Computed values

| Formula | Symmetry | System | Method | Remark | Surface energy σ [J/m²] |
|---|---|---|---|---|---|
| PdAu2 | R-3m | (11-20) surface, 8.5 Å film | HSE06 | doubtful: it includes the strain energy of another functional's geometry | 1.23 |
| BaMgAu | P4/nmm | (100) face, 13.4-Å-thick slab | HSE06 | doubtful: it includes the strain energy of another functional's geometry | 0.60 |
| Pb2STe | R3m | (11-20) surface, 10.6 Å film | HISS | doubtful: it includes the strain energy of another functional's geometry | 0.25 |
| BaRh2In5 | Immm | (010) face, 19.5-Å-thick slab | HSE06 | doubtful: it includes the strain energy of another functional's geometry | 0.85 |
| L12 MnPt3 | Pm-3m | (311) surface, 5.8 Å film | SevenNet-0 (machine-learned potential) | - | 2.00 |
| Zr2MoN3 | C2/m | (100) face, 5.7-Å-thick slab | BEEF-vdW | doubtful: it includes the strain energy of another functional's geometry | 2.18 |
| RaAg2SnSe4 | I222 | (010) face, 11.3-Å-thick slab | BEEF-vdW | doubtful: it includes the strain energy of another functional's geometry | 0.23 |
| V3Mo8 | C2/m | (100) surface, 14.1 Å film | r2SCAN+SOC | - | 3.30 |
| Sr4SbTe2Cl | I4/mmm | (100) face, 13.0-Å-thick slab | PBEsol | - | 0.34 |
| Nb4InB2P | P-6m2 | (11-20) face, 6.5-Å-thick slab | SG4 | doubtful: it includes the strain energy of another functional's geometry | 2.96 |
| TiTaMoRh | F-43m | (110) face, 6.6-Å-thick slab | optB88-vdW | doubtful: it includes the strain energy of another functional's geometry | 2.75 |
| Sc2Ge | P4/nmm | (001) face, 7.4-Å-thick slab | PBEsol | - | 1.02 |
| AgMnSe2 | P-3m1 | (11-20) surface, 3.8 Å film | r2SCAN+rVV10 | - | 0.42 |
| K2NaBi | P63/mmc | (10-10) face, 14.8-Å-thick slab | LDA | doubtful: it includes the strain energy of another functional's geometry | 0.51 |
| AgZnVO4 | I-4 | (100) face, 10.1-Å-thick slab | PBEsol | - | 0.47 |
| Hf3Al2 | P42/mnm | (100) surface, 15.0 Å film | PBEsol | - | 2.15 |
| SrGeF6 | Fm-3m | (110) face, 14.9-Å-thick slab | PET-MAD-S 1.6 (machine-learned potential) | - | 0.61 |
| VCr8 | I4/mmm | (100) face, 8.5-Å-thick slab | MACE-MPA-0 (machine-learned potential) | - | 3.61 |
| RbNaTlBi | R3m | (11-20) surface, 5.3 Å film | HSE06 | - | 0.20 |
| Pb3S2Br2 | C2/m | (001) face, 7.6-Å-thick slab | MACE-MPA-0 (machine-learned potential) | - | 0.05 |
| SrBeAsH | P3m1 | (11-20) face, 7.9-Å-thick slab | SevenNet-0 (machine-learned potential) | - | 0.53 |
| RbSb | P212121 | (001) face, 19.1-Å-thick slab | r²SCAN | - | 0.17 |
| Hf2Ti3Ge4 | P21/c | (100) face, 12.9-Å-thick slab | r2SCAN+SOC | doubtful: it includes the strain energy of another functional's geometry | 1.74 |
| Y2RhSn | P21/m | (010) face, 5.8-Å-thick slab | r2SCAN+SOC | doubtful: it includes the strain energy of another functional's geometry | 1.24 |